Simulation summary

DFT (PBEsol) predicts that Cu2ZnSnS2Se2 (space group P1) has a cell volume per atom of 21.0 Å3/atom.